## La3Ni7Al2 (R-3m)
DFT-r2SCAN results
atomic volume: 16.0 Å^3/atom

## EuCu3Se3 (No. 148)
DFT-r2SCAN results
atomic volume: 20.7 Å^3/atom

## SrHg2Cl6 (No. 12)
r²SCAN+rVV10 results
atomic volume: 28.9 Å^3/atom

## Zr2Rh3Al9 (No. 15)
DFT-r2SCAN results
atomic volume: 15.7 Å^3/atom

## Fe5Pt4 (No. 139)
DFT-r2SCAN results
atomic volume: 13.8 Å^3/atom

## La2Cu4Zn3Ga (No. 115)
DFT-r2SCAN results
atomic volume: 18.2 Å^3/atom

## Sc2RuZn (No. 123)
DFT-r2SCAN results
atomic volume: 17.5 Å^3/atom

## V8Ru (No. 139)
DFT-r2SCAN results
atomic volume: 13.2 Å^3/atom

## LaNi2GeN (No. 63)
DFT-r2SCAN results
atomic volume: 14.6 Å^3/atom

## Ca2NiIrSb2 (Ibam)
DFT-r2SCAN results
atomic volume: 22.3 Å^3/atom

## Nb2BC (No. 63)
DFT-r2SCAN results
atomic volume: 11.5 Å^3/atom

## Sr4AlP4 (P42/nmc)
r²SCAN+rVV10 results
atomic volume: 27.2 Å^3/atom

## CsPb (No. 142)
DFT-r2SCAN results
atomic volume: 49.0 Å^3/atom

## CaBiIn2Te4 (No. 10)
r²SCAN+rVV10 results
atomic volume: 31.9 Å^3/atom

## LiBaAsF6 (P312)
DFT-r2SCAN results
atomic volume: 15.7 Å^3/atom

## ordered ScRhGa1.5Al0.5 (No. 8)
DFT-r2SCAN results
atomic volume: 16.6 Å^3/atom

## LiAgHfCl6 (No. 163)
DFT-r2SCAN results
atomic volume: 23.5 Å^3/atom

## PbMgMn2F8 (No. 65)
r²SCAN+U results
atomic volume: 14.1 Å^3/atom

## Nb4InC2Se (No. 187)
DFT-r2SCAN results
atomic volume: 15.3 Å^3/atom

## Tl3MnSn2Te6 (No. 12)
r²SCAN+rVV10 results
atomic volume: 30.9 Å^3/atom

## Sc2W4Zn3C3 (No. 15)
DFT-r2SCAN results
atomic volume: 13.8 Å^3/atom

## K2Na2IrO4 (P21/c)
DFT-r2SCAN results
atomic volume: 15.8 Å^3/atom

## C15H13Cl2CoN5S (No. 2)
r²SCAN+rVV10 results
atomic volume: 11.8 Å^3/atom

## Sc2IrZn (Fm-3m)
DFT-r2SCAN results
atomic volume: 17.3 Å^3/atom